First-principles data

| compound | space group | functional | remark | ΔE_mix vs. Cmcm AgBiSF2 and Cmcm AgBiSeF2 [meV per atom] |
|---|---|---|---|---|
| Ag2Bi2F4SSe | Amm2 | HSE06 | doubtful: the cell and its end members may not have kept one structure | 0.777 |